Simulation summary

Within TM, As substituting for Ge (site 1 of 5) in Sn5Ge5Si2 in P3m1 (1 in 15) (remark: doubtful: it includes the strain energy of another functional's geometry) is found to have an energy of substitution of 0.23 eV. Au substituting for Rh (site 2 of 2) in VRh6Al in P4/mmm (1 in 24) was studied in PET-OMat-S (machine-learned potential), where its energy of substitution equals 0.46 eV. Within DFT-PBEsol, a gallium dopant on an arsenic site in As1 Ni5 Zr1 in P4/mmm, no. 123 (1/4 substitution) is found to have an energy of substitution of 0.21 eV. A mercury dopant on a copper site in As4 Cu2 Sr3 Zn2 in P-3m1, no. 164 (1/6 substitution) was studied in SOGGA (remark: doubtful: it includes the strain energy of another functional's geometry), where its energy of substitution equals 0.78 eV. Within DFT-PBEsol, a bismuth dopant on an arsenic site (site 1 of 4) in Al1 As4 Ga3 in P3m1, no. 156 (1/16 substitution) is found to have an energy of substitution of 1.13 eV. A germanium dopant on a gallium site (site 1 of 3) in Au3 Ga4 La2 Zn1 in P-4m2, no. 115 (1/16 substitution) was studied in PET-OMat-S (machine-learned potential), where its energy of substitution equals 0.14 eV. Within PET-MAD-S 1.6 (machine-learned potential), a tin dopant on an antimony site in As3 In4 Sb1 in P1, no. 1 (1/4 substitution) is found to have an energy of substitution of 0.98 eV. A polonium dopant on a tellurium site (next to 4 Ag and 2 Sb) in Ag3 Sb1 Te4 in C2/m, no. 12 (1/12 substitution) was studied in SCAN+rVV10 (remark: doubtful: it includes the strain energy of another functional's geometry), where its energy of substitution equals 0.17 eV. A titanium dopant on a niobium site (14-fold site) in N1 Nb3 in Pnma, no. 62 (1/24 substitution) was studied in DFT-PBEsol, where its energy of substitution equals -0.34 eV. Within SevenNet-l3i5 (machine-learned potential), Zn substituting for Ga (site 2 of 3) in Y2RuNi3Ga4 in P-4m2 (1 in 16) is found to have an energy of substitution of 0.40 eV. Pd substituting for Hf in rock-salt HfN in Fm-3m (1 in 16) was studied in MS-PBEl (remark: doubtful: it includes the strain energy of another functional's geometry), where its energy of substitution equals 4.13 eV. A nickel dopant on an aluminum site in Al1 C1 Ti3 in R-3m, no. 166 (1/7 substitution) was studied in PET-OMat-S (machine-learned potential), where its energy of substitution equals 0.97 eV. Within r²SCAN+D3(BJ)-ATM, a vanadium dopant on a niobium site in ilmenite-type LN (1/8 substitution) is found to have an energy of substitution of 1.32 eV. Within PET-OMat-S (machine-learned potential), a copper dopant on an iridium site (site 2 of 2) in Ir1 Pu2 in P31m, no. 157 (1/9 substitution) is found to have an energy of substitution of 1.68 eV. A cadmium dopant on a magnesium site (site 2 of 3) in Mg9 Sr1 Y2 in C2/m, no. 12 (1/27 substitution) was studied in optPBE-vdW (remark: doubtful: it includes the strain energy of another functional's geometry), where its energy of substitution equals -0.46 eV. Within DFT (LDA), P substituting for Se in PbSe2 in I4/mcm (1 in 16) (remark: doubtful) is found to have an energy of substitution of 0.71 eV.